Computed values

Within optB88-vdW//rev-vdW-DF2, the reaction Co(cyclo[CCHCHCHCH])* → Co* + cyclo[CCHCHCHCH]* on Co/Si-terminated CoSi(100) (remark: this method puts whole depositions too far uphill) is found to have a ΔE of reaction with adsorbates at infinite separation of 1.29 eV.